cobalt monosilicide (CoSi) in P2₁3, cubic, Ar at the Co position (Ar(Co)) | DFT-PBEsol (remark: not checked against measurements) | formation energy relative to the most stable Ar site in the extreme Co-rich limit, where a native defect has zero formation energy: 3.30 eV | formation energy relative to the most stable Ar site in the extreme Si-rich limit, where a native defect has zero formation energy: 0.00 eV | E_f − E_f,min for Ar sites at mid-range chemical potentials: 1.27 eV
nickel monoaluminide (NiAl) in Pm3̄m, cubic, Ar at the Al position (Ar(Al)) | DFT (r2SCAN) (remark: not checked against measurements) | formation energy relative to the most stable Ar site in the extreme Ni-rich limit, where a native defect has zero formation energy: 0.00 eV | formation energy relative to the most stable Ar site in the extreme Al-rich limit, where a native defect has zero formation energy: 0.80 eV | E_f − E_f,min for Ar sites at mid-range chemical potentials: 0.00 eV
CoSi2 in Fm-3m, Ar on Si's site | DFT (r2SCAN) (remark: not checked against measurements) | formation energy relative to the most stable Ar site in the extreme Co-rich limit, where a native defect has zero formation energy: 0.24 eV | formation energy relative to the most stable Ar site in the extreme Si-rich limit, where a native defect has zero formation energy: 1.65 eV | E_f − E_f,min for Ar sites at mid-range chemical potentials: 0.95 eV